{"compound": "HCl-modified Si(100) (1.7 HCl nm⁻² added to the bare p(2×2) buckled-dimer surface)", "system": "recoil ejection of Cl from the surface, kick along the outward normal to the Cl atom, which has 1 Cl-Si bond to the surface and is outermost, 1.18 nm² cell at 0 K, one trajectory after a recoil of 5.04 eV", "method": "r²SCAN molecular dynamics", "chlorine height increase Δh at 10.16 fs [angstrom]": 0.51, "chlorine height increase Δh at 22.47 fs [angstrom]": 1.04, "chlorine height increase Δh at 35.67 fs [angstrom]": 1.50, "chlorine height increase Δh at 55.47 fs [angstrom]": 2.04, "chlorine height increase Δh at 77.47 fs [angstrom]": 2.51}